First-principles data

Q: What does harmonic transition-state theory on r2SCAN+rVV10//rev-vdW-DF2 give for MoO2I(ads) → MoOI(ads) + O(ads) on the Mo(111) surface (remark: the same calculation in rev-vdW-DF2 missed its lab check on barriers)?
A: The log10(k_rev/s⁻¹) at 300 °C, per site at unit coverages is 7.1.

Task: estimate the r2SCAN on HSE06 geometries result for C on O's site next to Y on Al's site in alpha-Al2O3 [R-3c] (charge -1, spin 1/2, about C1 symmetry).
Answer: total aluminum spin population 0.02 electrons, total carbon spin population 0.76 electrons, total oxygen spin population 0.15 electrons and total yttrium spin population 0.07 electrons

Task: estimate the r2SCAN+rVV10//rev-vdW-DF2 result for the reaction Ru(CH2CHCHCH2)(PhEt)* + O* → Ru(cyclo[C(CHCH3)CHCHCHCHCH])(CH2CHCHCH2)* + OH* on Ru(0001) precovered with 5.0 O per nm² (1.59 nm² cell, PhEt: ethylbenzene) (remark: the same calculation in rev-vdW-DF2 missed its lab check on clean surfaces' barriers; a pose with a barely broken bond is lower; an adsorbed state may be short-lived).
Answer: activation energy Ea (reference: reactants adsorbed separately) 1.11 eV

Q: What does LDA give for the 8-formula-unit SrHfO3 perovskite supercell with 4 Ca substituted for Sr (one quasi-random cell, stress-free, space group Pm, pseudocubic axes a ≤ b ≤ c) (remark: the same calculation in r2SCAN+rVV10 missed its lab check; the perovskite cell's tilts and polarity may come from its cation order)?
A: The soft-mode frequency ωs in the c direction is 190 cm-1 and the fractional soft-mode contribution to ε_ion along c is 0.10.